Computed values

Formula & Case & Functional & Remark & Result \\
\hline
bare α-quartz SiO2(0001), closed by siloxane bridges & reaction Hf(NEtMe)4 → Hf(NEtMe)3* + NEtMe* (dissociative adsorption), 1.44 nm² cell & RPBE//r²SCAN+rVV10 & not checked against measurements; may be largely strain & reaction energy (from the separated reactants to the product) 4.54 eV \\
reaction Al(EtCp)(CH3)* → Al(CH3)* + (EtCp)* on Al/Co-terminated CoAl(110) & - & harmonic transition-state theory on RPBE//rev-vdW-DF2 & - & log10 of the forward rate constant in s⁻¹ (200 °C) 9.1; log10 of the forward rate constant in s⁻¹ (300 °C) 9.8; log10 of the forward rate constant in s⁻¹ (400 °C) 10.3; log10 of the backward rate constant in s⁻¹ (300 °C, per site at unit coverages) 4.9 \\
dissociative (e,2e) reaction of gas-phase GaOI leading to neutral GaI and the O⁺ ion & - & B2GP-PLYP-D3(BJ)//ωB97X-D3(BJ) & not checked against measurements & thermochemical threshold energy at 0 K 16.96 eV \\
bare (100) face of TiN & Zr atom (bonded to 3 N and 5 C, and to N of the surface) of intact adsorbed ZrCp(NMe2)3, adsorbed at an areal density of 0.86/nm² & PBEsol ΔSCF on r²SCAN+rVV10 geometries & its lab check passed, but had no case like this; its calibration, in a metal, may not carry over; less sure for a transition metal in a compound & core-level Zr 3d5/2 binding energy (from the Fermi level, calibrated to one measured line) 180.67 eV \\
non-crystalline SiCN hydrogenated to 39 at.% H (cell formula Si₃₆N₂₂C₂₈H₅₄) & one CO molecule, at rest in the lowest-energy site of one cell, centered 2.4 Å from the nearest atom of the pristine glass, shortest contact C–H 2.45 Å & r²SCAN+rVV10 & the glass is a bond-switching model; for the intact gas, which may also react with the glass & harmonic wavenumber of the guest with the glass held still (highest mode) 2160 cm-1; harmonic wavenumber of the guest with the glass held still (2nd highest mode) 170 cm-1; harmonic wavenumber of the guest with the glass held still (3rd highest mode) 150 cm-1; harmonic wavenumber of the guest with the glass held still (4th highest mode) 120 cm-1; harmonic wavenumber of the guest with the glass held still (5th highest mode) 80 cm-1; harmonic wavenumber of the guest with the glass held still (6th highest mode) 70 cm-1 \\
amorphous InGaZnO4 of low density (5.53 g/cm³) & Ga atom (bonded to 4 O at 1.82 to 1.94 Å), defect-free, quenched sample 2 & r²SCAN & such values missed their lab check; a learned potential made the glass & quadrupole coupling C_Q of ⁷¹Ga 17.7 MHz; field-gradient asymmetry η 0.56 \\
gaseous Sn(nBu)Cl2⁻ & singlet, anion of: butyldichlorotin & ωB97X-D3(BJ) & - & Sn-C distance (center to ligand) 2.199 Å; Sn-Cl distance (center to ligand) 2.485 Å; smallest C-Sn-Cl angle 91 degrees; largest C-Sn-Cl angle 92 degrees; Cl-Sn-Cl angle 98 degrees \\
silicon (Si) & substitutional Co, charge 0, spin 1/2, about C3v symmetry, nucleus: Si with 4 Si at 2.35 to 2.38 Å, 3.81 Å from the atom with the most spin, mean of 6 alike & DD-PBE0 on HSE06 geometries & not fully relaxed; may be spin-contaminated & net spin on the atom (in its Voronoi cell) -0.009 electrons \\
an isolated pair of neutral Cl and Se atoms & lowest electronic state found, head-on collision, by centre-of-mass energy & scalar-relativistic ωB97M-V & not checked against measurements & distance of closest approach (at 1000 eV) 0.521 Å; distance of closest approach (at 3000 eV) 0.3463 Å \\
Ru(PF₃)₂(a) → Ru(PF₃)(a) + PF₃(a) on the (110) face of CsCl-prototype RuSi terminated by both Ru and Si & - & RPBE//rev-vdW-DF2 & an earlier saddle may be higher & activation barrier from the adsorbed reactant 1.26 eV \\
β-silicon nitride & Ir in an interstitial position, charge -1, atom: Ir with 4 N at 2.15 to 2.78 Å and 4 Si at 2.29 to 2.72 Å, part of the defect & PBEsol ΔSCF on r²SCAN geometries & such values missed their lab check, which had only other elements; the frozen core may make Ir's shifts too large & core-level Ir 4f binding-energy shift (relative to interstitial Ir at charge -3) 1.08 eV \\
gas-phase reaction BCl2(NEtMe) → BCl2(NHMe) + C2H4 & - & CCSD(T)//PBE0-D3(BJ) & not checked against measurements & reaction enthalpy at 298 K 77.8 kJ/mol \\
pseudomorphic Nb/Mo(100) & - & RPBE & the same calculation in r2SCAN+rVV10 missed its lab check on wetting & energy per atom to add monolayer 1 from the unstrained bulk metal (negative if it wets) -0.43 eV; energy per atom to add monolayer 2 from the unstrained bulk metal -0.01 eV; energy per atom to add monolayer 3 from the unstrained bulk metal -0.08 eV; change in surface energy from the first monolayer, against the bulk metal -0.68 J/m²; binding energy per atom of the first monolayer against free atoms (positive if bound) 6.82 eV; energy per atom to bury the first monolayer under the substrate's top layer 0.37 eV \\
bare Cu(111) surface & reaction RuO4 → RuO3* + O* at a full inhibitor layer of pyridine (bound by pyridine → C5H4N* + ½ H2; 4.7 per nm²), less one molecule per cell,, A = 1.48 nm², P = 10 Pa & transition-state theory on optB88-vdW//r²SCAN+rVV10 & not checked against measurements; the product can fall back, so it assumes a further step that takes 1 s; with estimated vibrations & log10 of the net rate per site in s⁻¹, ignoring competing reactions (150 °C) -4.1; log10 of the net rate per site in s⁻¹, ignoring competing reactions (250 °C) -3.2; log10 of the net rate per site in s⁻¹, ignoring competing reactions (350 °C) -2.5 \\
amorphous ZrO₂ film on amorphous Al₂O₃ & O atom (bonded to 3 Zr at 2.08 to 2.25 Å; 5.2 Å from the defect's centre; 4.4 Å into the amorphous ZrO2 from the interface) at an O vacancy (charge +2; 1.7 Å into the amorphous ZrO2 from the interface) in a stack & HSE06 ΔSCF & atoms' shifts narrowly missed their lab check; one small model of the interface; includes a wider rearrangement of the stack & core-level O 1s binding-energy shift (relative to the mean line inside the amorphous ZrO2 without the defect) 0.52 eV \\
amorphous InGaZnO_x (In/Ga/Zn molar ratio 1/2/1) & O atom (bonded to 2 In, 1 Ga and 1 Zn; 3.43 Å from the defect) at interstitial H (charge +1; as a hydroxyl; nearest metals Ga at 2.5 Å, Ga at 2.5 Å, In at 2.6 Å, Ga at 2.9 Å and Ga at 3.3 Å) & HSE06 on r²SCAN geometries & such values missed their lab check; a learned potential made the glass & quadrupole coupling C_Q of ¹⁷O 2.69 MHz \\